Simulation summary

hybrid DFT (HSE06) gives an Ag substitutional on Ta in ferroelectric TaLiO3 a distance from the Ag atom to its nearest neighbour, O (charge +4) of 1.94 Å, a displacement of the Ag atom from the lattice site (charge +4) of 0.18 Å, a distance from the Ag atom to its nearest neighbour, O (charge +3) of 1.95 Å, a displacement of the Ag atom from the lattice site (charge +3) of 0.11 Å, a distance from the Ag atom to its nearest neighbour, O (charge 0) of 1.97 Å and a displacement of the Ag atom from the lattice site (charge 0) of 0.10 Å. DFT (r2SCAN) predicts that an Ag substitutional on Zr in zircon-type ZrSiO4 (remark: this charge state isn't settled) has a distance from the Ag atom to its nearest neighbour, O (charge +1) of 2.03 Å, a displacement of the Ag atom from the lattice site (charge +1) of 0.30 Å, a distance from the Ag atom to its nearest neighbour, O (charge 0) of 2.03 Å, a displacement of the Ag atom from the lattice site (charge 0) of 0.31 Å, a distance from the Ag atom to its nearest neighbour, O (charge -1) of 2.13 Å and a displacement of the Ag atom from the lattice site (charge -1) of 0.28 Å. DD-RSH-CAM gives Ag in an interstitial position in ferroelectric NbLiO3 (remark: the guest may have taken a host atom's site) a distance from the Ag atom to its nearest neighbour, O (charge +3) of 2.13 Å, a distance from the Ag atom to its nearest neighbour, O (charge +2) of 2.11 Å, a distance from the Ag atom to its nearest neighbour, O (charge +1) of 2.22 Å, a distance from the Ag atom to its nearest neighbour, O (charge 0) of 2.22 Å and a distance from the Ag atom to its nearest neighbour, O (charge -1) of 2.22 Å. hybrid DFT (HSE06) predicts that Ag on Zr's site in HfZrO4 (Cmmm) has a distance from the Ag atom to its nearest neighbour, O (charge -3) of 2.26 Å and a displacement of the Ag atom from the lattice site (charge -3) of 0.01 Å.